1. polar Pca2₁ ZrO₂ containing Mg on 3.12% of cation sites together with compensating O-site vacancies on 1.56% of O sites, (001) film, 0% biaxial strain, Zr₃₁MgO₆₃ SQS cell, single domain, axis 1 = long axis, axis 3 ∥ P (fluorite reference): r²SCAN (remark: not checked against measurements) elastic constant C44 80 GPa, elastic constant C55 74 GPa, elastic constant C66 110 GPa
2. polar Pca2₁ HfO₂ containing Nd on 6.25% of cation sites together with compensating O-site vacancies on 1.56% of O sites, (001) film, -2% biaxial strain, Hf₃₀Nd₂O₆₃ SQS cell, single domain, axis 1 = long axis, axis 3 ∥ P (fluorite reference): r2SCAN+rVV10 (remark: not checked against measurements) elastic constant C44 95 GPa, elastic constant C55 95 GPa, elastic constant C66 138 GPa
3. polar Pca2₁ ZrO₂ containing La on 12.5% of cation sites together with compensating O-site vacancies on 3.12% of O sites, (001) film, +2% biaxial strain, Zr₂₈La₄O₆₂ SQS cell, single domain, axis 1 = long axis, axis 3 ∥ P (fluorite reference): r²SCAN (remark: not checked against measurements; the polar phase is strongly distorted) elastic constant C44 56 GPa, elastic constant C55 28 GPa, elastic constant C66 50 GPa
4. Ge-doped polar orthorhombic ZrO₂ (Pca2₁) with Ge on 3.12% of cation sites, zero stress, single Zr₃₁GeO₆₄ SQS, single domain, axis 1 ∥ long axis, axis 3 ∥ P (fluorite reference): HSE (remark: not checked against measurements) elastic constant C44 83 GPa, elastic constant C55 69 GPa, elastic constant C66 109 GPa
5. polar Pca2₁ phase of ZrO₂ with 6.25 cat.% La and 6.25 cat.% Ta, zero stress, single Zr₂₈La₂Ta₂O₆₄ SQS, single domain, axis 1 ∥ long axis, axis 3 ∥ P (fluorite reference): GGA-PBEsol (remark: not checked against measurements) elastic constant C44 78 GPa, elastic constant C55 76 GPa, elastic constant C66 111 GPa
6. polar Pca2₁ HfO₂ containing Y on 18.8% of cation sites together with compensating O-site vacancies on 4.69% of O sites, zero stress, single Hf₂₆Y₆O₆₁ SQS, single domain, axis 1 ∥ long axis, axis 3 ∥ P (fluorite reference): HSE (remark: not checked against measurements; the polar phase is strongly distorted) elastic constant C44 76 GPa, elastic constant C55 59 GPa, elastic constant C66 81 GPa
7. Ti-doped polar orthorhombic HfO₂ (Pca2₁) with Ti on 6.25% of cation sites, (111) film, -2% biaxial strain, Hf₃₀Ti₂O₆₄ SQS cell, single domain, axis 1 = long axis, axis 3 ∥ P (fluorite reference): r²SCAN (remark: not checked against measurements) elastic constant C44 97 GPa, elastic constant C55 101 GPa, elastic constant C66 145 GPa
8. 6.25 cat% Sr-doped polar orthorhombic HfO₂ (Pca21) with charge-compensating vacancies on 3.12% of the oxygen sites and dopants sequentially filling neighboring cation layers perpendicular to the c axis, zero stress, Hf₃₀Sr₂O₆₂ supercell, single domain, axis 1 ∥ long axis, axis 3 ∥ P (fluorite reference): GGA-PBEsol (remark: not checked against measurements) elastic constant C44 79 GPa, elastic constant C55 72 GPa, elastic constant C66 105 GPa
9. polar Pca2₁ ZrO₂ containing Lu on 18.8% of cation sites together with compensating O-site vacancies on 4.69% of O sites, zero stress, single Zr₂₆Lu₆O₆₁ SQS, single domain, axis 1 ∥ long axis, axis 3 ∥ P (fluorite reference): GGA-PBEsol (remark: not checked against measurements; the polar phase is strongly distorted) elastic constant C44 61 GPa, elastic constant C55 60 GPa, elastic constant C66 70 GPa
10. Hf₀.₅Zr₀.₅O₂ in the polar orthorhombic Pca2_1 structure with La replacing 12.5% and Si replacing 6.25% of the cations, charge-balanced by vacancies on 3.12% of the O sites, zero stress, single Hf₁₃Zr₁₃La₄Si₂O₆₂ SQS, single domain, axis 1 ∥ long axis, axis 3 ∥ P (fluorite reference): HSE (remark: not checked against measurements; the polar phase is strongly distorted) elastic constant C44 57 GPa, elastic constant C55 47 GPa, elastic constant C66 54 GPa
11. Hf₀.₅Zr₀.₅O₂ in the polar orthorhombic Pca2_1 structure with Al replacing 12.5% and Si replacing 6.25% of the cations, charge-balanced by vacancies on 3.12% of the O sites, zero stress, single Hf₁₃Zr₁₃Al₄Si₂O₆₂ SQS, single domain, axis 1 ∥ long axis, axis 3 ∥ P (fluorite reference): GGA-PBEsol (remark: not checked against measurements) elastic constant C44 50 GPa, elastic constant C55 18 GPa, elastic constant C66 83 GPa
12. polar Pca2₁ orthorhombic Hf₀.₅Zr₀.₅O₂, (001) film, +3% biaxial strain, Hf₁₆Zr₁₆O₆₄ SQS cell, single domain, axis 1 = long axis, axis 3 ∥ P (fluorite reference): LDA (remark: not checked against measurements) elastic constant C44 85 GPa, elastic constant C55 73 GPa, elastic constant C66 104 GPa
13. polar Pca2₁ HfO₂ containing Ba on 3.12% of cation sites together with compensating O-site vacancies on 1.56% of O sites, (111) film, +2% biaxial strain, Hf₃₁BaO₆₃ SQS cell, single domain, axis 1 = long axis, axis 3 ∥ P (fluorite reference): LDA (remark: not checked against measurements) elastic constant C44 86 GPa, elastic constant C55 78 GPa, elastic constant C66 113 GPa
14. polar Pca2₁ Hf₀.₅Zr₀.₅O₂ containing Sr on 3.12% of cation sites together with compensating O-site vacancies on 1.56% of O sites, (001) film, -2% biaxial strain, Zr₁₆Hf₁₅SrO₆₃ SQS cell, single domain, axis 1 = long axis, axis 3 ∥ P (fluorite reference): GGA-PBEsol (remark: not checked against measurements) elastic constant C44 86 GPa, elastic constant C55 90 GPa, elastic constant C66 129 GPa
15. polar Pca2₁ Hf₀.₅Zr₀.₅O₂ containing Mg on 3.12% of cation sites together with compensating O-site vacancies on 1.56% of O sites, (001) film, 0% biaxial strain, Zr₁₆Hf₁₅MgO₆₃ SQS cell, single domain, axis 1 = long axis, axis 3 ∥ P (fluorite reference): LDA (remark: not checked against measurements) elastic constant C44 84 GPa, elastic constant C55 88 GPa, elastic constant C66 125 GPa
16. polar orthorhombic (Pca21) ZrO2 with Sn on 3.12% of the cation sites and uncompensated vacancies on 3.12% of the O sites, stress-free, one quasi-random Zr31SnO62 cell, single domain, axis 1 the long one and 3 along the polarization as counted from fluorite: r2SCAN+rVV10 (remark: not checked against measurements) elastic constant C44 82 GPa, elastic constant C55 82 GPa, elastic constant C66 110 GPa
17. polar o-phase ZrO₂ (Pca2_1) doped with Sc on 6.25% of cation sites, with 1.56% of the O sites vacant for charge compensation and a further 1.56% vacant uncompensated, zero stress, single Zr₃₀Sc₂O₆₂ SQS, single domain, axis 1 ∥ long axis, axis 3 ∥ P (fluorite reference): r²SCAN (remark: not checked against measurements) elastic constant C44 77 GPa, elastic constant C55 75 GPa, elastic constant C66 106 GPa
18. polar orthorhombic (Pca21) ZrO2 with Gd on 6.25% of the cation sites, Ge on 3.12% of the cation sites and compensating vacancies on 1.56% of the O sites, stress-free, one quasi-random Zr29Gd2GeO63 cell, single domain, axis 1 the long one and 3 along the polarization as counted from fluorite: HSE (remark: not checked against measurements) elastic constant C44 70 GPa, elastic constant C55 59 GPa, elastic constant C66 96 GPa
19. polar orthorhombic (Pca21) Hf0.5Zr0.5O2 with Ce on 6.25% of the cation sites, (001) film at +3% biaxial strain, one quasi-random Hf15Zr15Ce2O64 cell, single domain, axis 1 the long one and 3 along the polarization as counted from fluorite: LDA (remark: not checked against measurements) elastic constant C44 82 GPa, elastic constant C55 66 GPa, elastic constant C66 96 GPa
20. polar Pca2₁ Hf₀.₅Zr₀.₅O₂ containing Gd on 12.5% of cation sites together with compensating O-site vacancies on 3.12% of O sites, (111) film, -2% biaxial strain, Hf₁₄Zr₁₄Gd₄O₆₂ SQS cell, single domain, axis 1 = long axis, axis 3 ∥ P (fluorite reference): r²SCAN (remark: not checked against measurements) elastic constant C44 77 GPa, elastic constant C55 72 GPa, elastic constant C66 100 GPa
21. polar orthorhombic (Pca21) HfO2 with Gd on 6.25% of the cation sites, Ti on 3.12% of the cation sites and compensating vacancies on 1.56% of the O sites, stress-free, one quasi-random Hf29Gd2TiO63 cell, single domain, axis 1 the long one and 3 along the polarization as counted from fluorite: GGA-PBEsol (remark: not checked against measurements) elastic constant C44 81 GPa, elastic constant C55 77 GPa, elastic constant C66 116 GPa
22. polar orthorhombic (Pca21) ZrO2 with Al on 6.25% of the cation sites, Ga on 6.25% of the cation sites and compensating vacancies on 3.12% of the O sites, stress-free, one quasi-random Zr28Al2Ga2O62 cell, single domain, axis 1 the long one and 3 along the polarization as counted from fluorite: r2SCAN+rVV10 (remark: not checked against measurements; the polar phase is strongly distorted) elastic constant C44 66 GPa, elastic constant C55 49 GPa, elastic constant C66 64 GPa
23. HfO₂ in the polar orthorhombic Pca2_1 structure with La replacing 12.5% and Ti replacing 6.25% of the cations, charge-balanced by vacancies on 3.12% of the O sites, zero stress, single Hf₂₆La₄Ti₂O₆₂ SQS, single domain, axis 1 ∥ long axis, axis 3 ∥ P (fluorite reference): HSE (remark: not checked against measurements; the polar phase is strongly distorted) elastic constant C44 74 GPa, elastic constant C55 24 GPa, elastic constant C66 77 GPa
24. Hf₀.₅Zr₀.₅O₂ in the polar orthorhombic Pca2_1 structure with Al replacing 6.25% and Si replacing 3.12% of the cations, charge-balanced by vacancies on 1.56% of the O sites, zero stress, single Zr₁₅Hf₁₄Al₂SiO₆₃ SQS, single domain, axis 1 ∥ long axis, axis 3 ∥ P (fluorite reference): r²SCAN (remark: not checked against measurements; the polar phase is strongly distorted) elastic constant C44 75 GPa, elastic constant C55 32 GPa, elastic constant C66 79 GPa